At the r2SCAN+rVV10 level, C7H10FN3O3S in P-1, no. 2 shows an effective mass of electrons of 16.00 m₀.
At the r2SCAN+rVV10 level, Ac2SiI2 in R-3m, no. 166 shows an effective mass of electrons of 0.46 m₀.
According to r2SCAN+rVV10, InSn(BF4)F2 in C2, no. 5 has an effective mass of electrons of 1.10 m₀.
According to r2SCAN+rVV10, Ca3BiAs in Pmmn has an effective mass of electrons of 0.53 m₀.
At the r2SCAN+rVV10 level, Tl3UNp2S6 in C2/m, no. 12 shows an effective mass of electrons of 1.60 m₀.
According to r2SCAN, Ra2CmO4 in Pbam, no. 55 has an effective mass of electrons of 3.30 m₀.
At the r2SCAN level, KAc(NH2)4 in C2/c, no. 15 shows an effective mass of electrons of 0.46 m₀.
At the r2SCAN+rVV10 level, C11H16ClN3O6S2 in P-1, no. 2 shows an effective mass of electrons of 35.00 m₀.
According to r2SCAN, BaSrDyNbO6 in P-1, no. 2 has an effective mass of electrons of 0.93 m₀.
At the r2SCAN level, K2PaTaO6 in P4mm, no. 99 shows an effective mass of electrons of 23.00 m₀.
At the r2SCAN+U level, Sr2Pb2CuFeO6 in Pnc2, no. 30 shows an effective mass of electrons of 1.40 m₀.
According to r2SCAN+rVV10, TaMoS4 in Cm, no. 8 has an effective mass of electrons of 1.00 m₀.
At the r2SCAN+U level, perovskite KNiF3 shows an effective mass of electrons of 2.60 m₀.
At the r2SCAN level, Rb2KTl3F6 in C2/m, no. 12 shows an effective mass of electrons of 0.68 m₀.
According to r2SCAN, sulvanite Cu3NbS4 in P-43m, no. 215 has an effective mass of electrons of 1.30 m₀.
According to r2SCAN+rVV10, C9H12ClN3O4 in P-1, no. 2 has an effective mass of electrons of 6.00 m₀.
At the r2SCAN+rVV10 level, C14H10N4 in P21/c shows an effective mass of electrons of 1.80 m₀.
According to r2SCAN, K2CaPu3O12 in C2/m, no. 12 has an effective mass of electrons of 6.20 m₀.
According to r2SCAN, Pb4Zr3TiO12 in I4mm, no. 107 has an effective mass of electrons of 0.35 m₀.
According to r2SCAN, CsPO3 in Pnma, no. 62 has an effective mass of electrons of 0.48 m₀.
According to r2SCAN+rVV10, Rb2MgCdBi2 in P-4m2, no. 115 has an effective mass of electrons of 0.08 m₀.
At the r2SCAN level, Ba3GeO5 in P4/ncc shows an effective mass of electrons of 0.46 m₀.
At the r2SCAN level, CsEuW2O8 in C2/c, no. 15 shows an effective mass of electrons of 33.00 m₀.
At the r2SCAN+rVV10 level, Mg3TeSe2 in Cc, no. 9 shows an effective mass of electrons of 0.21 m₀.